Relaxed structures from a DFT study of Co on C's site at the 30° Shockley partial in C (Fd-3m)

They can include metastable forms and reference structures, such as a clean host or a free molecule. Learned potentials proposed many of the starting structures, and made any amorphous part.

The defect in the dipole's cell (C575Co, charge +1), relaxed in r2SCAN:
576
Lattice="13.4648 -12.3769 0.6472 12.7765 12.3769 -0.4994 0 0 10.0687" pbc="T T T"
C 7.862 5.906 -0.174
C 10.814 3.85 -0.056
C 16.62 4.384 -0.079
C 12.258 5.908 -0.052
C 16.611 5.914 -0.088
C 9.333 6.424 -0.106
C 18.055 6.432 -0.13
C 9.35 7.977 -0.084
C 9.402 1.78 -0.024
C 13.774 1.801 0.009
C 10.848 2.308 -0.018
C 15.209 2.323 -0.015
C 15.18 3.862 -0.046
C 12.268 4.367 -0.045
C 13.712 6.421 -0.049
C 13.722 7.961 -0.033
C 10.825 8.486 -0.036
C 15.172 8.471 -0.043
C 10.871 10.031 0.017
C 15.195 10.01 -0.006
C 12.34 10.547 0.037
C 8.116 -0.294 0.133
C 12.396 -0.262 0.082
C 9.508 0.236 0.075
C 8.142 -1.855 0.205
C 18.368 -4.385 0.31
C 6.736 -3.942 0.311
C 6.735 -2.456 0.302
Co 19.898 -2.21 0.266
C 5.28 -4.429 0.373
C 19.857 -3.996 0.386
C 3.852 -1.861 0.469
C 3.885 -0.283 0.561
C 2.505 0.25 0.625
C 21.583 -1.706 0.673
C 2.628 1.814 0.744
C 25.884 -0.262 0.767
C 24.467 0.271 0.804
C 4.129 2.313 0.805
C 21.559 -0.193 0.887
C 4.159 3.859 0.865
C 21.671 2.392 0.994
C 21.683 3.914 1.008
C 5.643 4.35 0.98
C 20.234 1.903 1.113
C 8.609 3.837 1.141
C 18.788 4.412 1.107
C 18.783 5.932 1.104
C 7.128 6.42 1.055
C 6.026 -0.438 1.202
C 7.183 1.742 1.155
C 15.947 1.813 1.244
C 8.639 2.291 1.188
C 17.374 2.344 1.197
C 13.003 3.854 1.224
C 17.351 3.88 1.167
C 10.072 4.362 1.18
C 14.449 4.371 1.213
C 10.066 5.909 1.172
C 14.439 5.908 1.205
C 11.529 6.423 1.202
C 15.886 6.423 1.184
C 11.543 7.968 1.223
C 15.89 7.954 1.195
C 13.005 8.479 1.238
C 14.574 -0.255 1.329
C 18.891 -0.197 1.305
C 11.657 0.251 1.331
C 16.004 0.27 1.301
C 11.593 1.794 1.265
C 13.035 2.313 1.256
C 13.042 10.023 1.283
C 14.497 10.537 1.282
C 11.752 -10.538 1.387
C 13.208 -10.027 1.388
C 13.239 -8.484 1.43
C 14.701 -7.976 1.447
C 11.787 -4.375 1.45
C 13.233 -3.859 1.439
C 13.196 -2.318 1.405
C 10.287 -1.816 1.416
C 14.637 -1.799 1.396
C 10.226 -0.273 1.359
C 7.346 0.201 1.351
C 10.352 -7.957 1.471
C 10.354 -6.426 1.48
C 14.711 -6.432 1.465
C 11.801 -5.912 1.46
C 16.174 -5.923 1.496
C 16.163 -4.375 1.486
C 8.886 -3.882 1.495
C 17.626 -3.857 1.529
C 8.86 -2.345 1.463
C 17.572 -2.304 1.488
C 6.009 -1.91 1.55
C 20.223 0.431 1.472
C 19.117 -6.463 1.623
C 7.456 -5.935 1.558
C 7.45 -4.416 1.555
C 18.974 -1.716 1.612
C 20.605 -4.389 1.702
C 4.558 -3.917 1.657
C 4.573 -2.394 1.672
C 22.093 -3.875 1.809
C 4.737 0.211 1.795
C 22.163 -2.32 1.897
C 23.654 -1.816 1.948
C 1.786 -0.271 1.867
C 0.368 0.26 1.904
C 23.754 -0.249 2.052
C 22.376 0.298 2.121
C 4.864 1.763 2.06
C 22.396 1.866 2.203
C 6.386 2.243 2.305
C 6.385 3.818 2.288
C 20.96 4.426 2.291
C 7.862 5.908 2.348
C 19.505 2.452 2.36
C 19.504 3.938 2.351
C 7.861 4.346 2.361
C 16.623 4.383 2.438
C 16.612 5.915 2.429
C 9.332 6.426 2.413
C 18.058 6.432 2.387
C 9.347 7.98 2.435
C 18.116 0.3 2.534
C 9.394 1.779 2.496
C 13.777 1.801 2.525
C 18.094 1.857 2.456
C 10.845 2.306 2.501
C 15.212 2.322 2.501
C 10.812 3.849 2.461
C 15.182 3.861 2.47
C 12.267 4.366 2.473
C 12.258 5.908 2.465
C 13.713 6.422 2.468
C 13.724 7.963 2.485
C 10.824 8.486 2.485
C 15.177 8.473 2.474
C 10.873 10.031 2.545
C 15.208 10.015 2.51
C 13.914 -10.55 2.633
C 12.403 -0.261 2.598
C 16.724 -0.239 2.585
C 9.468 0.238 2.606
C 13.835 0.258 2.578
C 12.338 10.547 2.563
C 11.053 -10.009 2.675
C 15.386 -10.036 2.657
C 11.072 -8.472 2.709
C 15.423 -8.494 2.707
C 12.522 -7.965 2.7
C 12.527 -6.426 2.714
C 13.981 -5.915 2.718
C 9.617 -4.387 2.741
C 13.967 -4.374 2.709
C 11.056 -3.865 2.709
C 15.42 -3.859 2.721
C 11.024 -2.325 2.676
C 15.375 -2.316 2.684
C 8.119 -1.836 2.727
C 12.458 -1.805 2.652
C 16.811 -1.788 2.695
C 8.024 -0.302 2.661
C 16.898 -7.991 2.756
C 8.184 -6.436 2.793
C 16.909 -6.439 2.774
C 9.628 -5.917 2.751
C 18.381 -5.93 2.842
C 18.379 -4.366 2.826
C 6.717 -3.899 2.832
C 6.701 -2.355 2.824
C 5.278 -4.42 2.891
C 19.857 -3.841 2.897
C 19.866 -2.271 2.889
C 3.887 -1.86 2.983
C 21.414 -1.771 3.124
C 3.99 -0.303 3.066
C 2.552 0.245 3.125
C 20.274 0.431 3.175
C 25.875 -0.262 3.298
C 21.591 -0.216 3.329
C 24.456 0.272 3.336
C 2.64 1.81 3.255
C 4.135 2.307 3.318
C 4.164 3.858 3.379
C 20.257 1.904 3.537
C 21.679 2.4 3.493
C 21.687 3.918 3.521
C 5.645 4.354 3.494
C 18.788 4.414 3.634
C 18.783 5.933 3.629
C 7.122 6.441 3.565
C 7.161 1.735 3.682
C 8.632 2.285 3.707
C 17.372 2.346 3.72
C 8.605 3.835 3.659
C 13.003 3.854 3.74
C 17.35 3.882 3.69
C 10.07 4.361 3.698
C 14.449 4.371 3.729
C 10.064 5.91 3.689
C 14.438 5.908 3.721
C 11.529 6.422 3.719
C 15.884 6.422 3.701
C 11.543 7.966 3.74
C 15.889 7.952 3.713
C 18.968 -0.201 3.761
C 11.66 0.251 3.84
C 15.997 0.27 3.827
C 11.594 1.795 3.78
C 15.945 1.814 3.767
C 13.035 2.314 3.772
C 13.006 8.479 3.755
C 13.044 10.022 3.799
C 14.5 10.537 3.796
C 11.75 -10.538 3.91
C 13.207 -10.025 3.909
C 13.239 -8.483 3.949
C 13.193 -2.318 3.924
C 10.288 -1.816 3.928
C 14.632 -1.799 3.916
C 10.233 -0.272 3.866
C 14.57 -0.255 3.854
C 7.27 0.199 3.936
C 10.353 -7.955 3.987
C 14.702 -7.974 3.965
C 10.354 -6.425 3.997
C 14.711 -6.43 3.982
C 11.801 -5.912 3.977
C 16.176 -5.919 4.013
C 11.787 -4.375 3.968
C 16.166 -4.37 4.002
C 8.887 -3.883 4.006
C 13.231 -3.859 3.957
C 17.631 -3.848 4.041
C 8.862 -2.346 3.975
C 17.599 -2.296 3.991
C 19.075 -1.742 4.021
C 19.118 -6.456 4.137
C 7.456 -5.935 4.068
C 7.451 -4.417 4.062
C 20.597 -4.367 4.208
C 4.554 -3.92 4.179
C 4.563 -2.401 4.209
C 5.984 -1.907 4.16
C 22.078 -3.867 4.326
C 22.113 -2.313 4.393
C 1.797 -0.272 4.373
C 4.659 0.218 4.378
C 0.378 0.259 4.411
C 23.61 -1.813 4.454
C 5.97 -0.435 4.525
C 23.696 -0.248 4.581
C 22.256 0.301 4.64
C 4.843 1.773 4.589
C 22.357 1.858 4.719
C 6.378 2.256 4.824
C 6.382 3.824 4.805
C 20.962 4.418 4.807
C 19.537 2.353 4.872
C 19.522 3.898 4.864
C 7.858 4.351 4.875
C 7.858 5.915 4.86
C 16.61 5.916 4.946
C 9.329 6.429 4.928
C 18.055 6.433 4.904
C 9.342 7.982 4.949
C 18.208 0.305 5.028
C 9.402 1.78 5.01
C 13.773 1.802 5.042
C 18.116 1.838 4.965
C 10.848 2.309 5.016
C 15.208 2.324 5.018
C 10.814 3.85 4.978
C 15.179 3.863 4.987
C 12.268 4.367 4.99
C 16.619 4.386 4.954
C 12.258 5.908 4.982
C 13.712 6.421 4.986
C 13.721 7.961 5.002
C 10.819 8.487 4.998
C 15.172 8.471 4.992
C 15.196 10.009 5.029
C 13.918 -10.55 5.147
C 12.395 -0.261 5.116
C 16.763 -0.241 5.086
C 9.508 0.236 5.109
C 13.826 0.258 5.095
C 10.859 10.031 5.051
C 12.333 10.546 5.073
C 11.037 -10.017 5.193
C 15.39 -10.037 5.172
C 11.066 -8.476 5.227
C 15.425 -8.494 5.222
C 12.519 -7.967 5.217
C 12.526 -6.427 5.231
C 13.981 -5.915 5.235
C 13.968 -4.373 5.225
C 11.053 -3.865 5.226
C 15.422 -3.857 5.236
C 11.019 -2.325 5.193
C 15.384 -2.313 5.193
C 8.141 -1.855 5.239
C 12.453 -1.805 5.169
C 16.834 -1.785 5.195
C 8.116 -0.294 5.167
C 16.899 -7.992 5.271
C 8.181 -6.435 5.31
C 16.91 -6.439 5.29
C 9.626 -5.917 5.269
C 9.614 -4.386 5.258
C 18.378 -4.363 5.34
C 6.736 -3.942 5.345
C 6.735 -2.456 5.337
C 18.381 -5.928 5.357
C 5.28 -4.429 5.407
C 19.852 -3.831 5.411
C 19.853 -2.254 5.388
C 3.853 -1.86 5.503
C 21.377 -1.768 5.646
C 3.886 -0.283 5.596
C 2.505 0.25 5.66
C 25.88 -0.263 5.802
C 24.461 0.268 5.839
C 2.629 1.814 5.778
C 4.13 2.315 5.839
C 21.505 -0.216 5.908
C 4.16 3.861 5.898
C 21.668 2.391 6.027
C 21.682 3.914 6.042
C 5.643 4.355 6.012
C 20.23 1.909 6.144
C 18.787 4.415 6.141
C 18.782 5.933 6.139
C 7.121 6.44 6.079
C 6.026 -0.438 6.236
C 7.183 1.742 6.189
C 8.639 2.291 6.221
C 17.371 2.352 6.225
C 8.609 3.837 6.172
C 17.349 3.884 6.198
C 10.071 4.363 6.214
C 14.449 4.372 6.247
C 10.064 5.911 6.204
C 14.438 5.909 6.239
C 11.528 6.424 6.235
C 15.885 6.423 6.219
C 15.89 7.954 6.229
C 18.886 -0.196 6.331
C 16 0.274 6.329
C 11.592 1.794 6.299
C 15.945 1.816 6.275
C 13.035 2.314 6.29
C 13.003 3.854 6.258
C 11.541 7.968 6.255
C 13.004 8.479 6.271
C 13.04 10.023 6.315
C 14.496 10.537 6.315
C 11.75 -10.54 6.421
C 13.207 -10.027 6.422
C 13.194 -2.318 6.438
C 14.633 -1.798 6.425
C 10.226 -0.273 6.393
C 14.571 -0.254 6.36
C 7.346 0.201 6.385
C 11.656 0.251 6.366
C 13.239 -8.484 6.465
C 10.351 -7.957 6.505
C 14.702 -7.975 6.481
C 10.353 -6.426 6.514
C 14.711 -6.431 6.499
C 11.8 -5.913 6.494
C 16.175 -5.92 6.529
C 11.786 -4.375 6.484
C 16.164 -4.372 6.517
C 8.886 -3.882 6.529
C 13.232 -3.859 6.473
C 8.86 -2.345 6.498
C 17.587 -2.299 6.499
C 10.286 -1.816 6.451
C 19.037 -1.74 6.504
C 20.213 0.437 6.491
C 7.456 -5.934 6.593
C 7.45 -4.416 6.589
C 17.626 -3.85 6.555
C 6.009 -1.91 6.584
C 19.117 -6.455 6.653
C 20.594 -4.367 6.722
C 4.558 -3.917 6.691
C 4.574 -2.394 6.707
C 22.078 -3.869 6.842
C 4.738 0.212 6.829
C 22.111 -2.322 6.904
C 1.785 -0.272 6.9
C 0.367 0.259 6.937
C 23.616 -1.818 6.963
C 23.739 -0.254 7.079
C 22.356 0.279 7.142
C 4.864 1.763 7.094
C 22.389 1.858 7.231
C 6.385 2.243 7.338
C 6.385 3.818 7.32
C 20.959 4.427 7.324
C 19.502 2.456 7.39
C 19.502 3.941 7.385
C 7.861 4.345 7.389
C 7.861 5.904 7.371
C 9.331 6.426 7.445
C 18.057 6.432 7.422
C 18.101 0.321 7.533
C 9.394 1.779 7.53
C 18.088 1.865 7.479
C 10.845 2.306 7.535
C 15.211 2.323 7.535
C 10.812 3.849 7.495
C 15.182 3.862 7.504
C 12.267 4.367 7.507
C 16.622 4.384 7.472
C 12.258 5.909 7.499
C 16.612 5.915 7.464
C 13.713 6.422 7.502
C 9.344 7.981 7.467
C 13.723 7.963 7.518
C 10.82 8.487 7.515
C 15.177 8.473 7.508
C 15.208 10.014 7.543
C 12.402 -0.261 7.632
C 16.717 -0.233 7.61
C 9.468 0.238 7.64
C 13.834 0.259 7.611
C 13.776 1.802 7.559
C 10.863 10.031 7.564
C 12.333 10.547 7.59
C 13.914 -10.55 7.667
C 11.049 -10.013 7.707
C 15.386 -10.037 7.691
C 11.07 -8.474 7.743
C 15.423 -8.494 7.74
C 12.521 -7.966 7.734
C 12.527 -6.426 7.748
C 13.967 -4.373 7.742
C 11.056 -3.865 7.743
C 11.023 -2.325 7.71
C 15.373 -2.314 7.707
C 12.457 -1.804 7.686
C 16.805 -1.78 7.696
C 8.024 -0.302 7.695
C 16.898 -7.992 7.789
C 8.184 -6.435 7.828
C 16.909 -6.439 7.807
C 9.628 -5.917 7.785
C 13.981 -5.915 7.752
C 9.617 -4.386 7.776
C 15.42 -3.857 7.752
C 8.119 -1.836 7.761
C 18.38 -5.93 7.873
C 5.278 -4.42 7.926
C 18.376 -4.366 7.855
C 6.717 -3.899 7.867
C 19.846 -3.839 7.924
C 6.702 -2.354 7.858
C 19.845 -2.264 7.883
C 3.887 -1.86 8.017
C 3.99 -0.303 8.1
C 21.399 -1.769 8.159
C 2.552 0.245 8.159
C 20.263 0.435 8.192
C 25.872 -0.262 8.327
C 2.64 1.809 8.289
C 21.577 -0.219 8.362
C 24.454 0.271 8.364
C 4.134 2.306 8.351
C 4.162 3.855 8.412
C 21.677 2.399 8.523
C 5.644 4.348 8.527
C 20.253 1.904 8.567
C 21.686 3.918 8.553
C 7.128 6.414 8.588
C 18.932 -0.171 8.746
C 7.161 1.735 8.716
C 8.632 2.285 8.741
C 8.605 3.834 8.691
C 17.35 3.882 8.724
C 10.07 4.36 8.731
C 18.787 4.414 8.669
C 10.064 5.909 8.721
C 18.782 5.932 8.664
C 15.884 6.422 8.736
C 15.888 7.952 8.748
C 11.594 1.795 8.815
C 15.944 1.815 8.8
C 13.036 2.314 8.807
C 17.371 2.347 8.751
C 13.003 3.854 8.774
C 14.449 4.371 8.764
C 14.438 5.908 8.756
C 11.529 6.422 8.753
C 11.543 7.967 8.772
C 13.006 8.479 8.787
C 13.043 10.022 8.829
C 14.499 10.537 8.829
C 11.748 -10.539 8.941
C 13.206 -10.026 8.942
C 14.634 -1.798 8.947
C 18.953 -1.663 8.866
C 10.233 -0.271 8.901
C 14.569 -0.254 8.887
C 11.66 0.251 8.875
C 15.995 0.271 8.859
C 13.238 -8.484 8.982
C 10.352 -7.956 9.02
C 14.701 -7.975 8.999
C 10.354 -6.425 9.031
C 14.711 -6.43 9.016
C 11.801 -5.912 9.011
C 16.175 -5.921 9.047
C 11.787 -4.375 9.002
C 16.165 -4.37 9.035
C 8.887 -3.883 9.04
C 13.232 -3.859 8.991
C 8.862 -2.346 9.009
C 13.195 -2.318 8.957
C 17.571 -2.291 9.004
C 10.288 -1.816 8.962
C 7.27 0.199 8.97
C 7.456 -5.936 9.103
C 7.451 -4.417 9.097
C 17.63 -3.849 9.068
C 19.116 -6.464 9.168
C 20.602 -4.4 9.236
C 4.554 -3.92 9.214
C 4.563 -2.401 9.243
C 5.984 -1.907 9.195
C 22.086 -3.876 9.366
C 22.129 -2.318 9.431
C 1.797 -0.272 9.406
C 4.658 0.217 9.412
C 0.378 0.259 9.443
C 23.632 -1.81 9.48
C 5.97 -0.435 9.559
C 23.704 -0.245 9.608
C 4.843 1.772 9.623
C 22.265 0.311 9.668
C 22.359 1.863 9.749
C 6.382 3.821 9.84
C 20.962 4.416 9.841
C 6.378 2.255 9.859
C 19.537 2.348 9.906
C 19.522 3.895 9.899
C 7.86 4.346 9.91
C 18.115 1.836 10
C 16.761 -0.24 10.121
C 13.828 0.258 10.13
C 18.2 0.304 10.058
C 13.918 -10.551 10.181
C 11.039 -10.015 10.226
C 15.389 -10.039 10.205
C 11.021 -2.325 10.228
C 15.384 -2.312 10.229
C 12.455 -1.805 10.204
C 16.83 -1.78 10.23
C 11.066 -8.475 10.261
C 15.423 -8.497 10.256
C 12.52 -7.967 10.251
C 16.896 -7.998 10.305
C 8.181 -6.435 10.345
C 12.527 -6.426 10.265
C 16.904 -6.448 10.324
C 9.626 -5.918 10.303
C 13.982 -5.915 10.269
C 9.614 -4.386 10.293
C 13.969 -4.373 10.259
C 11.054 -3.865 10.26
C 15.424 -3.856 10.271
C 18.372 -5.951 10.392
